{"compound": "Ta on Mo's site in amorphous MoN", "system": "mean over sites", "method": "RPBE on r2SCAN geometries", "remark": "not checked against measurements; a learned potential made the glass; only 2 sites gave a value; sites were chosen for an easy hop of the host's atom", "solute–vacancy binding energy for an adjacent Mo vacancy (positive = attraction) [eV]": 0.22, "Q − Q_self for the vacancy hop, with Mo as the self-diffusing atom (barrier difference less binding) [eV]": -0.51}
{"compound": "Mo-site Cu in amorphous Mo2C", "system": "site-averaged", "method": "PBEsol on r2SCAN geometries", "remark": "not checked against measurements; a learned potential made the glass; sites were chosen for an easy hop of the host's atom", "solute–vacancy binding energy for an adjacent Mo vacancy (positive = attraction) [eV]": 0.22}
{"compound": "Mo-site Ti in amorphous MoN", "system": "site-averaged", "method": "RPBE on r2SCAN geometries", "remark": "not checked against measurements; a learned potential made the glass; only 2 sites gave a value; sites were chosen for an easy hop of the host's atom", "solute–vacancy binding energy for an adjacent Mo vacancy (positive = attraction) [eV]": 0.12, "Q − Q_self for the vacancy hop, with Mo as the self-diffusing atom (barrier difference less binding) [eV]": -0.53}